First-principles data

Task: estimate the r2SCAN result for platinum on the aluminum site (Pt_{Al}) in cubic TiAl₃ (1 in every 24 substituted).
Answer: lattice parameter along the a axis 3.950 Å, average distance from the dopant site to its 12 nearest neighbors 2.770 Å and relative change in mean atomic volume -0.500 %

Q: What does rVV10 give for a two-dimensional crystal of HfNbS₂Te₂ (space group P2/m) (2 layers thick)?
A: The near-Fermi-level density of states (DOS, window half-width ≈ 0.2 eV) is 0.595 states/eV per atom.

Q: What does PBEsol give for La₂OSe₂ (space group Cmc2₁)?
A: The volume per atom is 24 Å3/atom.

Q: What does HSE06 give for sulfur on the oxygen site (S_{O}) in delafossite YCuO₂ (space group R-3m) (1 in every 26 substituted)?
A: The calculated largest spacing between adjacent energy levels near the Fermi level is 3.941 eV and the calculated electronic gap between occupied and empty levels is 3.941 eV.
When undoped YCuO2 (phase not stated) is measured, the optical gap is 3.5 eV.